formula; space group; case; functional; remark; result
monoclinic ordered ZnS0.75Se0.25; Cm; -; r²SCAN; -; electron effective mass 0.18 m0
trigonal Li2CuHgSb2; P3m1; 3 + 3 superlattice; PBE+D3(BJ); -; volume per atom 20.6 Å3/atom
GaTe; -; freestanding sheet, two layers, turned 180°, Te over a hollow; LDA; -; ionization potential (IP) 5.04 eV
monoclinic PbSiSnGe; Pm; 1 + 1 superlattice; LDA; -; density of states within about 0.4 eV of the Fermi energy 0.191 states/eV per atom
hexagonal Cd2BiCl; P-6m2; -; GGA-PBE; doubtful; density of states within about 0.4 eV of the Fermi energy 0.246 states/eV per atom
Sb2SeTe2; -; freestanding sheet, two layers, parallel, Se over a deeper Te; PBE+D3(BJ); doubtful; E_vac − E_CBM 4.08 eV
HfSe2; -; freestanding sheet, two layers, turned 180°, Se over Hf; LDA; doubtful; ionization potential (IP) 5.70 eV
Zn2SSe; P-4m2; -; HSE06@PBE; -; calculated Eg 2.76 eV
orthorhombic PbSiCSn; Pmn21; -; SCAN; -; density of states within about 0.4 eV of the Fermi energy 0.333 states/eV per atom
NiCuAl; I4mm; -; MACE-MPA-0 (machine-learned potential); -; "G_Hill 37.60 GPa; aggregate Young's modulus Y (VRH) 103.8 GPa; elastic stiffness coefficient c11 149.1 GPa; elastic stiffness coefficient c12 147.1 GPa; elastic stiffness coefficient c13 128.9 GPa; elastic stiffness coefficient c33 203.2 GPa"
trigonal YAl2Ge2; P-3m1; -; PET-OMat-S (machine-learned potential); -; E_f -0.42 eV per atom
tetragonal AgCuNiIn; P4/mmm; 2 + 2 superlattice; r²SCAN; -; density of states within about 0.4 eV of the Fermi energy 0.398 states/eV per atom